When Sr2CaIr(0 1 0) surface in Pnma, orthorhombic (d_slab = 9.7 Å) is calculated with r2SCAN+SOC, the density of states N(E) averaged over approximately EF ± 0.2 eV is 0.384 states/eV per atom. When Rb2PdF3Cl(1 1 0) surface in Amm2, orthorhombic (d_slab = 8.9 Å) is calculated with DFT-HSE06, the mean NN distance is 2.219 Å, the film thickness t from the outermost nuclear positions is 8.538 Å and the shortest nearest-neighbor distance is 1.960 Å. We ran DFT-PBEsol on CaIn2Ge2 in P-3m1, trigonal and found that its elastic constant C33 is 71.62 GPa, its elastic constant C44 is 25.38 GPa, its Poisson's ratio (Hill) is 0.268, its longitudinal wave speed cL in a polycrystal is 3.910 km/s, its S-wave velocity of the polycrystalline material is 2.202 km/s and its Debye characteristic temperature from elastic data is 251.4 K. We ran MACE-MPA-0 (machine-learned potential) on ZrNi4P2(0 0 1) surface in P42/mnm, tetragonal (d_slab = 8.9 Å) and found that its surface energy is 1.99 J m⁻². When Li14Cu2O9 in P-3, trigonal is calculated with DFT-r2SCAN, the density is 2.738 g/cm³, the mean NN distance is 1.905 Å, the a-axis length is 5.686 Å, the unit-cell edge length c is 7.975 Å and the average distance from Cu to its 4 nearest neighbors is 1.952 Å. When a Ru-for-In substitution in chalcopyrite copper indium disulfide in I-42d, tetragonal (1 in every 8 substituted) is calculated with DFT-HSE06, the net spin magnetic moment per cell is 1 Bohr magnetons and the maximum local spin moment is 0.823 Bohr magnetons. We ran PET-MAD-S 1.6 (machine-learned potential) on Pb2Hg2SeS3 in P3m1 and found that its Debye characteristic temperature from elastic data is 143.2 K. When an In-for-Cr substitution in CrIr3 in Pm-3m, cubic (1 in every 8 substituted) is calculated with MACE-MPA-0 (machine-learned potential), the energy of substitution is 1.16 eV.